DFT results

[PBEsol] tetragonal perovskite monostrontium ruthenate (space group I4/mcm, no. 140), under 3 GPa: average DOS within approximately ±0.2 eV of the Fermi level = 0.547 states/eV per atom, spin polarization around the Fermi energy = -19.33 %, highest spin magnetic moment among all atomic sites = 0.828 μ_B; vs experiment: SrRuO3 (perovskite, Pnma) at ambient pressure: ordered moment 1.4 μB (for Ru, neutron diffraction)
[PBEsol] D019 V3Sn (space group P63/mmc), -1.5% biaxial strain in the (0001) plane, other dimensions held: average DOS within approximately ±0.2 eV of the Fermi level = 1.377 states/eV per atom, E_strain = 8.195 meV atom⁻¹, mean biaxial stress (tension positive) = -5.768 GPa
[r2SCAN+rVV10] Nb2MoTe6 (space group C2/m, no. 12) (remark: doubtful): average DOS within approximately ±0.2 eV of the Fermi level = 0.295 states/eV per atom
[LDA] AgCu2Sn4 (space group C2/m, no. 12): average DOS within approximately ±0.2 eV of the Fermi level = 0.367 states/eV per atom
[MS2] ScPd2Pb (space group Fm-3m): average DOS within approximately ±0.2 eV of the Fermi level = 0.445 states/eV per atom, average band velocity magnitude at EF = 5.683 10⁵ m/s
[HSE12] Ta2Cr (space group I4/mmm, no. 139): average DOS within approximately ±0.2 eV of the Fermi level = 0.702 states/eV per atom, average band velocity magnitude at EF = 4.591 10⁵ m/s, polycrystalline shear modulus in the Voigt-Reuss-Hill approximation = 49.55 GPa, modulus of elasticity (Hill average) = 138.1 GPa, C11 = 412.9 GPa, C12 = 119.3 GPa
[r²SCAN] In4NPSb2 (space group R3m, no. 160), -3% (0001) biaxial strain: average DOS within approximately ±0.2 eV of the Fermi level = 0.174 states/eV per atom, E_strain = 16.11 meV atom⁻¹, mean biaxial stress (tension positive) = -3.102 GPa
[r2SCAN+rVV10] SnTe2 (space group P63mc): average DOS within approximately ±0.2 eV of the Fermi level = 0.343 states/eV per atom
[r²SCAN] TiNb3Ga4 (space group Pmm2, no. 25), +1% (001) biaxial strain: average DOS within approximately ±0.2 eV of the Fermi level = 0.401 states/eV per atom, E_strain = 3.073 meV atom⁻¹, mean biaxial stress (tension positive) = 2.925 GPa
[PBEsol+SOC] CoPd (space group P4/nmm, no. 129): average DOS within approximately ±0.2 eV of the Fermi level = 0.993 states/eV per atom, highest spin magnetic moment among all atomic sites = 1.812 μ_B, max. abs. orbital moment on a single atom = 0.080 μ_B; vs experiment: CoPd (phase not stated): ordered moment 2 μB (for Co, neutron diffraction)
[PBEsol] Ti2Cu3Ga (space group Cmmm, no. 65): average DOS within approximately ±0.2 eV of the Fermi level = 1.026 states/eV per atom, spin polarization around the Fermi energy = 14.72 %, polycrystalline shear modulus in the Voigt-Reuss-Hill approximation = 39.88 GPa, modulus of elasticity (Hill average) = 109.0 GPa, highest spin magnetic moment among all atomic sites = 0.600 μ_B, VRH Poisson's ratio = 0.366
[MS1] Ta5W2 (space group I4/mmm, no. 139): average DOS within approximately ±0.2 eV of the Fermi level = 0.938 states/eV per atom